DFT results

formula & symmetry & system & method & remark & result \\
\hline
Mg-Y-Pt compound Mg4YPt5 & P4/mmm, no. 123 & - & PBEsol & - & density of states within about 0.2 eV of the Fermi energy 0.244 states/eV per atom; c11 118.9 GPa; c12 139.7 GPa; c13 106.9 GPa; c33 217.9 GPa; c44 56.34 GPa \\
ytterbium gold indium germanide (Yb3AuIn3Ge2) & P-62m, no. 189 & (10-10) slab, 12.6-Å-thick slab & GAM & doubtful: it includes the strain energy of another functional's geometry & surface energy γ 0.6 J m-2 \\
Sr-Rh-Sn compound SrRh2Sn2 & P4/nmm, no. 129 & - & r2SCAN+SOC & doubtful: it includes the strain energy of another functional's geometry & ΔEf -0.7 eV atom⁻¹ \\
Al6AsSb5 & Cm, no. 8 & neutral As-on-Sb antisite defect (As_Sb) (site 5 of 5), 48-atom simulation cell, with respect to the elemental phases & HSE06 & - & defect formation energy -0.5 eV \\
ordered AlP0.4Sb0.6 & I-4m2, no. 119 & neutral Al vacancy (V_Al) (site 2 of 3), 50-atom supercell & r²SCAN & - & calculated largest gap near EF 0.477 eV; calculated ε(lowest unoccupied) − ε(highest occupied) 0.000 eV \\
tantalum niobium carbide (Ta4Nb2C5) & C2/m, no. 12 & (110) slab, 13.5-Å-thick slab & HSE06 & - & density of states within about 0.2 eV of the Fermi energy 0.323 states/eV per atom \\
MnFe3Pt4Ni8 & Pmm2 & - & HSE06 & - & density of states within about 0.4 eV of the Fermi energy 0.215 states/eV per atom; spin polarization ratio near the Fermi energy -3.13 %; maximum site-projected spin moment 3.995 μ_B \\
La2Pd3Zn6 & P31m & neutral La vacancy, 33-atom cell & PBEsol & - & density of states within about 0.4 eV of the Fermi energy 0.476 states/eV per atom \\
vanadium tungsten oxide (VWO5) & P1, no. 1 & - & HSE06 & - & total magnetic moment per atom 0.1 μ_B/atom \\
paramontroseite VO2 & Pnma & (100) surface, 18.5 Å film & HSE06 & - & density of states within about 0.2 eV of the Fermi energy 0.060 states/eV per atom; spin polarization ratio near the Fermi energy 100 %; maximum site-projected spin moment 0.932 μ_B \\
Cu2FeSiSe4 & Fmm2, no. 42 & substitutional Al impurity at the Si site (Al_Si), 1/4 substitution & HSE06 & - & calculated largest gap near EF 1.393 eV; calculated ε(lowest unoccupied) − ε(highest occupied) 0.000 eV \\
hafnium tantalum vanadium silicide (HfTaVSi6) & P2, no. 3 & - & r²SCAN & - & density of states within about 0.4 eV of the Fermi energy 0.273 states/eV per atom \\
Cd5HgS3Se3 & P3m1, no. 156 & substitutional Mn impurity at the Cd site (Mn_Cd) (site 1 of 5), 1/15 substitution & r2SCAN+rVV10 & - & calculated largest gap near EF 0.528 eV; calculated ε(lowest unoccupied) − ε(highest occupied) 0.528 eV \\
Y-Ir-Ni-Al compound Y3Ir2NiAl3 & P-62m, no. 189 & (10-10) slab, 17.9-Å-thick slab & r²SCAN & - & average nearest-neighbor distance 2.669 Å; film thickness measured between the outermost atomic centers 16.78 Å; minimum distance between any two atoms 2.541 Å \\
BaAuGe & - & (11-20) film, about 9 Å thick (on the ordered crystal's own axes), with La for the outermost Ba & rVV10 & - & density of states within about 0.2 eV of the Fermi energy 0.817 states/eV per atom \\
hafnium palladium silicide (HfPdSi) & Pnma, no. 62 & (001) slab, 7.5-Å-thick slab & r²SCAN & - & average nearest-neighbor distance 2.554 Å; film thickness measured between the outermost atomic centers 6.100 Å; minimum distance between any two atoms 2.459 Å \\
Hf-Zr-Au-Ag compound HfZrAuAg & P4mm, no. 99 & (110) slab, 7.3-Å-thick slab & SCAN+rVV10 & - & E_vac − EF 4.4 eV \\
Au6Ag5Cu & Immm & - & PET-OMAD-S (machine-learned potential) & without LO-TO splitting & highest phonon wavenumber at q = 0 (without LO–TO splitting) 166 1/cm \\
lead oxide (Pb3O4) & Pbam, no. 55 & - & HSE06 & - & calculated direct band gap 2.644 eV \\
Ru-Rh-Pt compound RuRh2Pt & I4/mmm, no. 139 & - & HSE06 & - & density of states within about 0.2 eV of the Fermi energy 0.853 states/eV per atom; average Fermi velocity 5.888 10⁵ m/s \\
Mg2CdZn2S5 & I-4m2 & (100) surface, 7.8 Å film & r²SCAN & - & surface energy γ 0.6 J m-2 \\
ScBi3Sb2Te9 & P3m1, no. 156 & substitutional Pb impurity at the Bi site (Pb_Bi) (site 3 of 3), 1/9 substitution & r2SCAN+rVV10 & - & substitution energy -0.2 eV \\
La2GeI2 & R-3m, no. 166 & 2D slab, 1-layer slab & r2SCAN+D3(BJ)-ATM & - & average electron effective mass 0.31 m_e \\
MgTaRh2 & I4/mmm & (100) surface, 8.4 Å film & r²SCAN & - & average nearest-neighbor distance 2.638 Å; film thickness measured between the outermost atomic centers 7.236 Å; minimum distance between any two atoms 2.587 Å \\